Calculated properties

crystal & symmetry & method & density of electronic states g(E) within roughly 0.4 eV on either side of the Fermi level [states/eV per atom] \\
\hline
ZrTi$_3$Se$_8$ & C222 & DFT-r2SCAN & 0.275 \\
CuS & P6$_3$mc & DFT (LDA) & 0.713 \\